Simulation summary

Crystal	Space group	Method	Result
Y$_4$SiAsS$_2$	P2/m	DFT-r2SCAN	interband ε2 (3 eV) 7.7; interband ε2 (5 eV) 6.9
Au$_3$CsSi	C2/m	DFT-r2SCAN	interband ε2 (3 eV) 9.6; interband ε2 (5 eV) 4.6
Hg$_4$SrBa	P6/mmm	DFT-r2SCAN	interband ε2 (0.5 eV) 57; interband ε2 (0.75 eV) 35; interband ε2 (1 eV) 25; interband ε2 (1.25 eV) 19; interband ε2 (1.5 eV) 19; interband ε2 (2 eV) 11
LaMo2Ge2C	P4/mmm	DFT-r2SCAN	interband ε2 (3 eV) 20; interband ε2 (5 eV) 10
H$_2$Te	P2$_1$/m	r²SCAN+rVV10	interband ε2 (0.5 eV) 19; interband ε2 (0.75 eV) 13; interband ε2 (1 eV) 3.8; interband ε2 (1.25 eV) 1.8; interband ε2 (1.5 eV) 1.0; interband ε2 (2 eV) 0.50
GaHfRh$_2$	Fm-3m	DFT-r2SCAN	interband ε2 (0.5 eV) 5.9; interband ε2 (0.75 eV) 6.9; interband ε2 (1 eV) 10; interband ε2 (1.25 eV) 17; interband ε2 (1.5 eV) 17; interband ε2 (2 eV) 18
LaHf5	P-62m	DFT-r2SCAN	interband ε2 (3 eV) 17; interband ε2 (5 eV) 6.1
AlAgCa$_2$	P2$_1$/m	DFT-r2SCAN	interband ε2 (0.5 eV) 78; interband ε2 (0.75 eV) 57; interband ε2 (1 eV) 33; interband ε2 (1.25 eV) 19; interband ε2 (1.5 eV) 16; interband ε2 (2 eV) 9.1